Computed values

When the (001) surface of Ti5Ru6As (space group Immm) (19.3 Å film) is calculated with r²SCAN+D3(BJ), the density of states within about 0.2 eV of the Fermi level is 0.465 states/eV per atom. When the neutral point defect S_Pt (site 2 of 2) in HfPt2S10Sn2 (space group P3m1) (45-atom cell, from the pure elements) is calculated with r²SCAN+rVV10, the defect formation energy is 2.88 eV. We ran HSE on a two-dimensional (2D) nanosheet of MnMoO6Te (space group P21212) (1 layer) (remark: not the ground state) and found that its net moment is 0.56 μB/atom. We ran GGA-PBEsol on BiO4Se2Y3 (space group Amm2) (remark: doubtful) and found that its mean electron mass is 0.93 m_e. We ran PET-OMAD-S (machine-learned potential) on As2GaIn6Sb5 (space group R3m) and found that its bulk modulus is 45 GPa. We ran HSE12 on the (001) face of MgS (space group P42/mnm) (10.2 Å film) and found that its calculated smallest direct gap is 4.529 eV. We ran HSEsol on the (100) face of Co2Ga2Y (space group I4/mmm) (6.0 Å film) and found that its work function is 4.00 eV. We ran HSE03 on a two-dimensional (2D) nanosheet of ordered Mg0.5Zn0.5Sn2O3 and found that its calculated widest gap near the Fermi level is 3.042 eV and its calculated gap between filled and empty levels is 3.042 eV.